Calculated properties

## Ti3MoWAl in I4/mmm
HISS results
density of states within about 0.4 eV of the Fermi energy: 0.671 states/eV per atom

## intermetallic TiRhAl2 in P-6m2, No. 187
LDA results
ΔH_f: -0.5 eV per atom

## L21 YPd2Sn, under an applied pressure of 7.5 GPa
r2SCAN+SOC results
calculated band gap: 0.0 eV
measured: YPd2Sn (D0_3 (BiF3 type), Fm-3m) at ambient pressure: band gap 0 eV (a metal, no gap)

## IrSb2 in Fm-3m
HSE06 results
remark: doubtful: it includes the strain energy of another functional's geometry
ΔH_f: -0.3 eV per atom